Calculated properties

formula  system  theory  remark  result
α-In2Se3-type GaInSe2Te monolayer, atomic planes Se/Ga/Te/In/Se from bottom to top  the polar form is the one with its fourfold metal below, uniform polarization reversal at fixed lattice  HSE06 on r²SCAN+rVV10 geometries  not checked against measurements; rough, as the gap is nearly or fully closed; not at this method's own saddle  switching barrier (from the polar form) 250.35 meV per 5-atom cell
α-In2Se3-type monolayer of Al2SeTe2 (Te-Al-Se-Al-Te from the bottom)  uniform polarization reversal at fixed lattice  GGA-PBEsol  not checked against measurements; the gap closes away from the polar form, so it's sensitive to the k-mesh  switching barrier 169.51 meV per 5-atom cell
monolayer of Ga2SSe2 adopting the α-In2Se3 structure, layer sequence Se–Ga–Se–Ga–S from top to bottom  the polar form is the one with its fourfold metal below, uniform polarization reversal at fixed lattice  LDA  not checked against measurements; the gap closes away from the polar form, so it's sensitive to the k-mesh  switching barrier (from the polar form) 109.56 meV per 5-atom cell; switching barrier (back from the reversed form) 77.57 meV per 5-atom cell